Computed values

When Ru replacing Al at the coincidence interface between Al<sub>3</sub>Sc(111) and Ti(0001) (Γ = 1/0.87 atoms/nm², 1:4 interface supercell, twisted by 0°, Ti lattice strained -1.6% and -1.6%) is calculated with RPBE (remark: not checked against measurements; an idealized interface, with no sites tried inside the Ti), the segregation energy from a substitutional site in bulk Al3Sc (negative if bound) (most stable site) is 0.24 eV.

When an O atom (neighbours Ga at 1.80 Å (which has 4 O), Zn at 1.96 Å (2 O), In at 2.07 Å (6 O); 2.76 Å from the defect) at an O vacancy with one H 2.4 Å away (charge -1; as H on metal; the missing O was bonded to 1 Ga and 2 Zn; the metals nearest to the vacant site are Zn at 1.5 Å, Ga at 1.6 Å, Zn at 1.6 Å, Zn at 3.5 Å and Ga at 3.6 Å) in underdense amorphous InGaZnO<sub>4</sub> of density 5.24 g/cm³ is calculated with HSE06 on r²SCAN geometries (remark: such values missed their lab check; a learned potential made the glass; metals trap two of the electrons, and in HSE06 such forms are almost never as stable as charge +1), the quadrupole coupling C_Q of ¹⁷O is 5.23 MHz and the field-gradient asymmetry η is 0.60.

When a 2-atom Nb cluster on α-cristobalite SiO2(101) with 4.9 single silanols per nm² (lowest form found, unreacted with the surface) is calculated with rev-vdW-DF2 (remark: the same calculation in r2SCAN+rVV10 missed its lab check; rests on an intact structure that is metastable against reacting with the surface; the program warned about an electronic state), the binding energy per atom against free atoms (positive if bound) is 3.24 eV.

We ran transition-state theory on r²SCAN+rVV10 on the reaction SnH4(g) → SnH3* + H* (dissociative adsorption; SnH3 goes to the Sn atom and H to the Ge atom) at the two atoms of one dimer (bare Ge and bare Sn) on clean Ge(001)-2×1 (2.56 nm² cell) (remark: this method missed its lab check on barriers; one fragment hasn't reached its own site) and found that its log10 of the rate constant of crossing the barrier in s⁻¹ (from the adsorbed state, 300 °C) is 10.6, its log10 of the rate constant of crossing the barrier in s⁻¹ (from the adsorbed state, 400 °C) is 10.9 and its log10 of the rate constant of crossing the barrier in s⁻¹ (from the adsorbed state, 500 °C) is 11.0.

We ran transition-state theory with Eckart tunneling on r²SCAN-D4//ωB97X-D3(BJ) on the homogeneous gas reaction in which Nb(CH<sub>3</sub>)<sub>3</sub>F<sub>2</sub> and Al(CH<sub>3</sub>)<sub>3</sub> swap ligands to yield Nb(CH<sub>3</sub>)<sub>4</sub>F and Al(CH<sub>3</sub>)<sub>2</sub>F (remark: not checked against measurements) and found that its log10 of the rate constant in cm³ molecule⁻¹ s⁻¹ (100 °C, high-pressure limit) is -19.3, its log10 of the rate constant in cm³ molecule⁻¹ s⁻¹ (200 °C, high-pressure limit) is -18.4, its log10 of the rate constant in cm³ molecule⁻¹ s⁻¹ (300 °C, high-pressure limit) is -17.7 and its log10 of the rate constant in cm³ molecule⁻¹ s⁻¹ (400 °C, high-pressure limit) is -17.2.

When O interstitial in amorphous In-Zn-O (In:Zn = 1:3) (site where the defect resides as a peroxide in charge state 0, first O coordinated by Zn (1.98, 2.00 Å), second O by Zn (1.99 Å) and In (2.14 Å), Fermi level at the conduction band minimum, relative to ½O<sub>2</sub>) is calculated with HISS (remark: a learned potential made the glass; not checked against measurements, and a related check on crystals missed; a single hole may be bound too weakly; one site in one model; includes a lasting rearrangement of the glass), the formation energy (charge -1) is 0.42 eV.

We ran r²SCAN with semicore states on an In atom (bonded to 6 O at 2.08 to 2.48 Å) in amorphous In-Ga-Zn-O (In:Ga:Zn = 1:2:1) (defect-free quenched configuration #6) (remark: such values missed their lab check, which had only other elements; a learned potential made the glass) and found that its quadrupole coupling C_Q of ¹¹⁵In is -262 MHz.

We ran HSE06 ΔSCF on r²SCAN+rVV10 geometries on a C atom (in C2H6In; bonded to 3 H and In; one of 2 alike) of the adsorbed product of the step O-H* + InMe3 → O-InMe2* + CH4 on hydroxylated rutile SnO<sub>2</sub>(110), 4.7 OH_t and 4.7 OH_b per nm² (surface concentration Γ = 0.78 nm⁻²) (remark: its lab check passed, but had no case like this; the product may have lower forms) and found that its core-level C 1s binding energy (from the vacuum level of the adsorbate-free surface, calibrated to one measured line) is 288.84 eV.

When an O atom (bonded to C; O-C 1.17 Å; one of 2 alike) of intact adsorbed Mo(CO)6 on clean Pd(111) surface (surface concentration Γ = 0.95 nm⁻²) is calculated with r²SCAN ΔSCF on r²SCAN+rVV10 geometries (remark: not checked against measurements; at best metastable, as a reacted form is lower), the core-level O 1s binding-energy shift (relative to O bonded to C in gaseous hexacarbonylmolybdenum, after adding the adsorbate-free surface's work function) is -3.19 eV, the initial-state part of the O 1s shift (relative to O bonded to C in gaseous hexacarbonylmolybdenum, after adding the adsorbate-free surface's work function) is -0.60 eV and the final-state (screening) part of the O 1s shift (relative to O bonded to C in gaseous hexacarbonylmolybdenum, after adding the adsorbate-free surface's work function) is -2.59 eV.

When gaseous GeBr2I2 (name: dibromodiiodogermane) is calculated with binary-encounter-Bethe (BEB) theory on Hartree-Fock orbitals with an ωB97M-V threshold (remark: this method missed its lab check), the peak total electron-impact ionization cross section is 20.4 Å².

We ran r2SCAN on Te at the O position (Te<sub>O</sub>) in bixbyite indium(III) oxide (spin magnetic moments of 0 and 1 μB in charge states +2 and +1, respectively) (remark: one charge is never the lowest (negative U); this method missed its lab check) and found that its transition level above valence band (+2/+1) is 1.52 eV and its transition level below conduction band (+2/+1) is 0.15 eV.

When the gas-phase dissociation SnMe(OMe)2 → Sn(OMe)2 + CH3 is calculated with CCSD(T)//ωB97X-D3(BJ) (remark: not checked against measurements), the bond dissociation energy at 0 K is 0.73 eV.

When an In atom (neighbours O at 2.14, 2.17, 2.24, 2.26 and 2.28 Å; H at 1.83 Å; nearest metal Ga at 3.01 Å; 1.83 Å from the defect) at an O vacancy holding one H (charge 0; as H on metal; the missing O was bonded to 3 In; nearest metals In at 2.0 Å, In at 2.1 Å, In at 2.1 Å, Ga at 3.5 Å and In at 3.8 Å) in amorphous In-Ga-Zn-O (In:Ga:Zn = 3:1:1) is calculated with r2SCAN (remark: a learned potential made the glass; it may ionize in a larger cell; this form is never the stable one in HSE06), the net s spin on the atom (in its PAW sphere) is 0.004 electrons, the net p spin on the atom (in its PAW sphere) is 0.006 electrons and the net d spin on the atom (in its PAW sphere) is 0.004 electrons.

We ran PBEsol on HSE06 geometries on a Ti–Sc defect pair (Ti<sub>Hf</sub>–Sc<sub>Hf</sub>) in ferroelectric orthorhombic hafnia (charge 0, spin 1/2, about C1 symmetry, nucleus: Sc with 7 O at 2.05 to 2.38 Å, part of the defect, 2.38 Å from the atom with the most spin) (remark: transition-metal guests' couplings missed their lab check; a lower, rearranged state exists; the electron may be partly the host's own) and found that its isotropic ⁴⁵Sc hyperfine coupling a is -5.00 MHz and its axial ⁴⁵Sc hyperfine coupling b (A∥ = a + 2b) is 0.83 MHz.

We ran r²SCAN+rVV10//rev-vdW-DF2 on the reaction SiH<sub>2</sub>I<sub>2</sub>* → SiH<sub>2</sub>I* + I* on Si-terminated tetragonal MoSi<sub>2</sub>(112) precovered with 4.0 PF<sub>3</sub> per nm² (lateral cell area: 1.24 nm²) (remark: the same calculation in rev-vdW-DF2 missed its lab check on clean surfaces' barriers; the surface itself rearranges; the layer rearranges into a lower form than its reference; an adsorbed state may be short-lived; the layer has a lower arrangement that the search missed; counts from the reactant's rearranged layer; the top may be too high, as its layer is in a higher form than the reactant's; the search may have missed a lower arrangement of the layer; only an estimate, as no saddle converged) and found that its activation barrier from the adsorbed reactant is 0.24 eV.

We ran CCSD(T)//ωB97X-D3(BJ) on the gas-phase dissociative electron attachment e⁻ + La(SiMe3)Cl2 → LaCl2 + SiMe3⁻ (remark: not checked against measurements) and found that its thermochemical threshold energy at 0 K is 1.47 eV.

We ran r2SCAN on a vacancy of S next to a vacancy of Zn in zinc-blende ZnS (F-43m) (charge 0) (remark: such values missed their lab check, which had only other elements) and found that its initial-state S 2p binding-energy shift from the perfect crystal (mean over 3 atoms 2.8 Å from the defect's centre) is -0.97 eV, its initial-state Zn 2p binding-energy shift from the perfect crystal (mean over 3 atoms 3.4 Å from the defect's centre) is 0.72 eV, its initial-state Zn 2p binding-energy shift from the perfect crystal (mean over 6 atoms 3.9 Å from the defect's centre) is -0.27 eV, its initial-state Zn 2p binding-energy shift from the perfect crystal (mean over 3 atoms 4.7 Å from the defect's centre) is -0.40 eV and its initial-state S 2p binding-energy shift from the perfect crystal (one atom 4.8 Å from the defect's centre) is 0.37 eV.

We ran r²SCAN+rVV10 on the etch step (*N)2SiF2 + H(g) → (*N)SiHF2 + *N• (H• breaking the Si-N back bond, from the Si side; once the site has reacted with 1 HF) on a-Si<sub>3</sub>N<sub>4</sub> with coverages of 4.3 nm⁻² for F and 4.3 nm⁻² for NH (Si–F = 1.58/1.58 Å and Si–N = 1.72/1.74 Å for one Si of the site before scission of its 1.74 Å bond, 1.16 nm² supercell) (remark: its edge-sharing tetrahedra may be unusually reactive; one patch of a glass that a learned potential made; one site of one small amorphous model; the surface is metastable, as it has a lower form) and found that its length of the new Si-H bond in the product is 1.46 Å.

We ran PBEsol on the band of the C-C stretch of CH bonded to two C and Ru (mixed with the bend of CH bonded to two C and Ru; the highest in wavenumber of 4 such; 2 modes per cell) at the reacting site after the step RuCp2 → Ru(C5H5)* + C5H5* on ruthenium(0001) carrying a quarter monolayer of oxygen in hcp hollows, (2×2) (A<sub>cell</sub> = 1.0 nm²) (remark: the product may have lower forms) and found that its mean length of the stretching bonds is 1.433 Å.

When C on N's site next to a vacancy of O in Si2N2O (Cmc21) (in its lowest form at each charge) is calculated with HSE06 (remark: not checked against measurements), the relaxation volume (charge 0) is -3.8 Å³.

When the reaction Co(Me-amd)2* → Co(CH3NC(CH2)NCH3)(Me-amd)* + H* on Si-terminated CoSi2(111) precovered with 8.1 Cl per nm² (1.49 nm² cell, Me-amd: N,N'-dimethylacetamidinate) is calculated with RPBE//rev-vdW-DF2 (remark: the surface itself rearranges), the energy of the transition state relative to the gas-phase reactant is 2.71 eV.

We ran LAK on r²SCAN geometries on a Ga atom (bonded to 4 O; 3.22 Å from the defect) at an O vacancy holding two H (charge 0; as two H on metals; the missing O was bonded to 3 Ga; nearest metals Ga at 1.8 Å, Ga at 2.1 Å, Ga at 2.2 Å, Zn at 3.4 Å and Ga at 3.5 Å) in a-GaZnO (Ga:Zn = 2:1) (remark: such values missed their lab check; a learned potential made the glass) and found that its quadrupole coupling C_Q of ⁷¹Ga is -12.3 MHz.

When InAlP<sub>2</sub> (P-4m2) doped with zinc to 6.8×10²⁰ cm⁻³ (6.25% of the aluminum sites) (ordered alloy, neutral dopants in a periodic supercell, undoped r2SCAN lattice parameters, without SOC) is calculated with r2SCAN (remark: not checked against measurements), the Fermi level below the valence band edge (undoped host with as many holes in jellium) is 0.211 eV.

We ran r2SCAN on zirconium dioxide (P2<sub>1</sub>/c, #14) (tensile loading ∥ [100], lateral and shear stresses relaxed, baddeleyite structure, a < b < c, monoclinic angle β = 99°) and found that its transverse strain (along [010], at 1% tensile strain) is -0.4 %, its transverse strain (along [010], at 2.5% tensile strain) is -1.0 %, its transverse strain (along [010], at 5% tensile strain) is -1.7 %, its transverse strain (along [010], at 7.5% tensile strain) is -2.3 %, its transverse strain (along [010], at 8.8% tensile strain) is -2.6 % and its transverse strain (along [010], at 10% tensile strain) is -2.8 %.